DFT results

| formula | system | theory | remark | ΔE_rel at q = +2, initial geometry q = +1 [eV] | Huang–Rhys factor S for relaxation in charge state +2 from the geometry of charge state +1 | effective phonon energy ħΩ in charge state +2, along the +2/+1 configuration coordinate [meV] | ΔE_rel at q = +1, initial geometry q = +2 [eV] | Huang–Rhys factor S for relaxation in charge state +1 from the geometry of charge state +2 | effective phonon energy ħΩ in charge state +1, along the +2/+1 configuration coordinate [meV] |
|---|---|---|---|---|---|---|---|---|---|
| zinc-blende BN | N_B defect, net spin 0 μB at charge +2 and 1 μB at charge +1 | DD-r2SCAN | such values missed their lab check | 1.50 | 17 | 86 | 3.06 | 35 | 86 |